First-principles data

| Crystal | System | Method | Remark | Harmonic vibrational frequency [cm⁻¹] | Harmonic frequency ω with an O atom 2.23 Å away from the defect's H labeled as ¹⁸O instead of ¹⁶O [cm⁻¹] |
|---|---|---|---|---|---|
| baddeleyite-type HfO$_2$ | oxygen monovacancy adjacent to interstitial hydrogen, charge -2, at a 4-fold site of O, C1 symmetry, local vibrational mode: the 3rd highest of 3 | r2SCAN | may lie within the host's longitudinal optical band | 865 | 858 |